Computed values

When BiIn2Pd2 [P4/mbm] is calculated with DFT-r2SCAN, the spectral extent of optical hyperbolicity is 0.00 eV and the average interband ε₂ between 800 and 2500 nm is 51.
When CuIn3Pd2 [P4/mmm] is calculated with DFT-r2SCAN, the spectral extent of optical hyperbolicity is 0.00 eV and the average interband ε₂ between 800 and 2500 nm is 37.
We ran DFT-r2SCAN on SrAg5Ga2 [Immm] and found that its spectral extent of optical hyperbolicity is 0.00 eV and its average interband ε₂ between 800 and 2500 nm is 37.
When CuMgZn11 [C2/m] is calculated with DFT-r2SCAN, the spectral extent of optical hyperbolicity is 0.00 eV and the average interband ε₂ between 800 and 2500 nm is 72.
We ran DFT-r2SCAN on NbSTa [P4/nmm] and found that its spectral extent of optical hyperbolicity is 0.00 eV and its average interband ε₂ between 800 and 2500 nm is 46.
When CoHf2Zr [Pnma] is calculated with DFT-r2SCAN, the spectral extent of optical hyperbolicity is 0.00 eV and the average interband ε₂ between 800 and 2500 nm is 48.
When Au4Ca2CuSi3 [P-4m2] is calculated with DFT-r2SCAN, the spectral extent of optical hyperbolicity is 0.00 eV and the average interband ε₂ between 800 and 2500 nm is 28.
When HfMgZn6 [Amm2] is calculated with DFT-r2SCAN, the spectral extent of optical hyperbolicity is 0.00 eV and the average interband ε₂ between 800 and 2500 nm is 43.
When Mg2Rh9Zn [P4/mmm] is calculated with DFT-r2SCAN, the spectral extent of optical hyperbolicity is 0.00 eV and the average interband ε₂ between 800 and 2500 nm is 72.
We ran DFT-r2SCAN on AlSiW [I4mm] and found that its spectral extent of optical hyperbolicity is 0.02 eV and its average interband ε₂ between 800 and 2500 nm is 19.
When Nb5PtTa6 [Immm] is calculated with DFT-r2SCAN, the spectral extent of optical hyperbolicity is 0.00 eV and the average interband ε₂ between 800 and 2500 nm is 48.
We ran DFT-r2SCAN on CoLaNi2 [R-3m] and found that its spectral extent of optical hyperbolicity is 0.00 eV and its average interband ε₂ between 800 and 2500 nm is 35.